Compound; Symmetry; Case; Theory; Result
In2S3; Cm; sheet, 2 layers; HSE06+D3; cleavage energy 0.2 J/m²
Pt5Ge; C2/m; neutral Pt vacancy (next to 2 Ge and 10 Pt), 36-atom cell; PBEsol; density of electronic states g(E) within roughly 0.4 eV on either side of the Fermi level 0.787 states/eV per atom
Ta2Rh2In; I4/mmm; (101) surface, 9.3 Å film; TM; workfunction 4.2 eV
strontium peroxide; -; (100) film, about 10 Å thick, with S for the outermost O; HSE06; calculated bandgap energy 3.2 eV
Pd3Mo; R-3m, rhombohedral; (11-20) facet, 5.5 Å film; HSE06; workfunction 4.6 eV
wolframite-type MgMoO4; P2/c; Cd substituting for Mo, 1 in 4; HSE06; "a-axis lattice constant 4.712 Å; lattice parameter b 5.843 Å; cell parameter along the c axis 5.059 Å; average of the 4 shortest interatomic distances from the doping site 2.181 Å; change in average atomic volume 6.830 %"
perovskite zinc metagermanate; Pnma, orthorhombic; (100) facet, 10.1 Å film; HSE12s; conduction band minimum below the vacuum level 4.2 eV
Ga5AlN6; Pmm2; neutral Al vacancy, 48-atom cell; HSE06; "calculated largest eigenvalue gap in the neighborhood of the Fermi level 1.066 eV; calculated HOMO-LUMO energy gap ΔEHL 1.065 eV; net spin magnetic moment per cell 3 Bohr magnetons; max. atomic spin moment ms 0.584 Bohr magnetons"